When Ru on Al's site in α-Al2O3 [R-3c] (net spin 2 μB at charge -3 and 1 μB at charge -4, in a metastable form at charge -3) is calculated with HISS (remark: one charge is never the lowest (negative U); a lower electronic state was found; an unsure charge correction; such values missed their lab check), the Franck–Condon shift d_FC in charge state -3, from the geometry of charge state -4 is 3.25 eV and the Franck–Condon shift d_FC in charge state -4, from the geometry of charge state -3 is 2.38 eV.